Compound & Symmetry & Case & Functional & Remark & Result & lab value \\
\hline
Ge2 Ir1 Mg4 Rh1 & P$\bar{6}$m2, No. 187 & - & HSE06 hybrid DFT & - & electronic DOS in a window of about ±0.2 eV centered on the Fermi energy 0.239 states/eV per atom & - \\
α-tin(II) sulfide & - & -3% biaxial strain in the (001) plane & QSGW & - & calculated band gap 1.28 eV & unstrained SnS (orthorhombic, Pnma): band gap = 1.1 eV (approximate) \\
Ba1 Ca1 O4 Sr2 & Cmmm, No. 65 & - & rigid-ion Morse (force field) & - & average volume per atom 16.9 Å^3/atom & - \\
As1 O4 Rh1 & Cmmm, No. 65 & on the lattice of RhSbO4 & GGA-PBEsol & - & electronic DOS in a window of about ±0.2 eV centered on the Fermi energy 0.410 states/eV per atom; Drude plasma energy ħω_p averaged over directions 2.320 eV; direction-averaged resistivity scaling figure of merit (ρ$_{0λ}$) 23.24 10⁻¹⁶ Ω m² & - \\
Mo3 Ti1 & Fm$\bar{3}$m, No. 225 & - & HSE06 hybrid DFT & - & average volume per atom 15.3 Å^3/atom & - \\
Cu4 Mg1 Mn1 S8 Si2 & Pm, No. 6 & - & GGA-PBEsol & doubtful & conduction-band effective mass 3.09 m_0 & - \\
tantalum(IV) sulfide & R$\bar{3}$m, No. 166 & -2.4% biaxial strain in the (0001) plane, other dimensions held & rVV10 & - & frequency of the lowest Γ-point optical mode (negative values denote imaginary frequencies) 217.1 cm⁻¹ & - \\
NbSi4C2Ge3 & Imm2 & - & r2SCAN meta-GGA & - & heat of formation 0.21 eV/atom & - \\
WPt2Cu & P4/mmm & - & DFT-LDA & - & frequency of the lowest Γ-point optical mode (negative values denote imaginary frequencies) 105.6 cm⁻¹ & - \\
Au1 Ca1 Ge2 Li1 & I$\bar{4}$m2, No. 119 & - & optB88-vdW & - & calculated band gap 0.00 eV & - \\
Co2 Fe1 Ir6 & P$\bar{3}$1m, No. 162 & - & DFT-LDA & not the ground state & magnetic moment 0.56 μ_B/atom & - \\
Br6 Hg1 Pd1 Tl2 & C2/m, No. 12 & - & SevenNet-l3i5 (machine-learned potential) & - & K$_0$ 6 GPa & - \\